Calculated properties

Crystal, Functional, Remark, Result
body-centered cubic W(110) on double perovskite Ca₃WO₆(010), r2SCAN+rVV10 with HSE06 band edges, this method failed a lab check: a barrier's change between two metals on one substrate, electron barrier 0.438 eV; hole barrier 4.18 eV
cubic CdSe(110) with a cubic ZnTe(110) overlayer, r2SCAN+rVV10, -, work of separation 0.936 J/m²; shortest distance across 2.45 Å; interface dipole 0.0101 eV
"rhombohedral LaAlO₃(01-12) with a cubic BeSe(110) overlayer, lattice match 3", r2SCAN+rVV10, -, work of separation 1.81 J/m²; shortest distance across 1.47 Å; interface dipole 2.09 eV
R3m ZrCl2(0001) on I-42d CuInSe2(101), r2SCAN+rVV10 with HSE06 band edges, -, valence offset (film less substrate) 1.15 eV; conduction offset (film less substrate) 1.78 eV
cubic Ge(100) with a tetragonal LiOH(001) overlayer, r2SCAN+rVV10, -, work of separation 0.202 J/m²; shortest distance across 2.59 Å; interface dipole -0.607 eV
cubic AgBr(100) on trigonal BaMg₂Bi₂(0001), r2SCAN+rVV10 with HSE06 band edges, -, valence offset (film less substrate) -1.52 eV; conduction offset (film less substrate) -0.146 eV
hexagonal MoTe₂(0001) with a rhombohedral ZnPdF₆(0001) overlayer, r2SCAN+rVV10, -, work of separation 0.570 J/m²; shortest distance across 2.89 Å; interface dipole 3.17 eV
"cubic NaF(100) with a tetragonal InGaSb₂(100) [zincblende (110)] overlayer, lattice match 2", r2SCAN+rVV10, -, work of separation 0.184 J/m²; shortest distance across 2.29 Å; interface dipole 0.961 eV